Calculated properties

Calculations on trigonal La2GdNi6 (P-3m1) with DFT (r2SCAN) yield a ρ_calc of 9.13 g/cc, an energy above the convex hull of competing phases of 16 meV/atom, a cohesion energy of 4.70 eV atom⁻¹ and a DOS(E_F) of 0.47 per eV per atom.
Calculations on monoclinic RbCoO2 (P2_1/c) with r2SCAN+U yield a ρ_calc of 4.17 g/cc. In the lab, RbCoO2 (orthorhombic, Pbca) shows a density of 4.46 g/cm³ (powder, directly measured, not X-ray density).
With DFT (r2SCAN), we obtain for orthorhombic CsMn2Te2 (Fmmm) a ρ_calc of 5.29 g/cc, an energy above the convex hull of competing phases of 129 meV/atom, a cohesion energy of 3.08 eV atom⁻¹ and a DOS(E_F) of 0.26 per eV per atom.
Calculations on orthorhombic RhAsTe (Pmn2_1) with DFT (r2SCAN) yield a ρ_calc of 8.20 g/cc, an energy above the convex hull of competing phases of 25 meV/atom, a cohesion energy of 4.06 eV atom⁻¹ and a DOS(E_F) of 0.08 per eV per atom. When RhAsTe (pyrite-type derivative) is measured, the density is 8.66 g/cm³ (298 K, X-ray density).
Calculations on YCoC2 (Cc) with DFT (r2SCAN) yield a ρ_calc of 5.96 g/cc, an energy above the convex hull of competing phases of -65 meV/atom, a cohesion energy of 6.41 eV atom⁻¹ and a DOS(E_F) of 0.19 per eV per atom.
With DFT (r2SCAN), we obtain for tetragonal Ta2MnFe (P4/mmm) a ρ_calc of 13.82 g/cc, an energy above the convex hull of competing phases of 33 meV/atom, a cohesion energy of 6.03 eV atom⁻¹ and a DOS(E_F) of 0.61 per eV per atom.
With DFT (r2SCAN), we obtain for triclinic KHSeO3 (P-1) a ρ_calc of 3.25 g/cc, an energy above the convex hull of competing phases of -2 meV/atom and a cohesion energy of 3.66 eV atom⁻¹.
Calculations on tetragonal Cs2InBi (I-4) (spin polarization neglected) with DFT (r2SCAN) yield a ρ_calc of 4.67 g/cc and a cohesion energy of 1.89 eV atom⁻¹.